DFT results

formula & symmetry & functional & remark & bulk over shear modulus & longitudinal sound speed [km/s] & transverse sound speed [km/s] & mean sound speed [km/s] & Debye temperature [K] & minimum lattice thermal conductivity [W/(m K)] \\
\hline
Y4Sb2AsS & P2/m & r2SCAN+rVV10 & metallic, and in good metals electrons carry most of the heat & 1.54 & 5.04 & 2.97 & 3.29 & 331 & 0.70 \\
ThGa2 & No. 191 & r²SCAN & metallic, and in good metals electrons carry most of the heat & 1.49 & 4.54 & 2.70 & 2.99 & 317 & 0.70 \\